| compound | space group | functional | computed bandgap energy [eV] |
|---|---|---|---|
| tetragonal MgSr2GeN | P4/mmm, No. 123 | r2SCAN | 0.0 |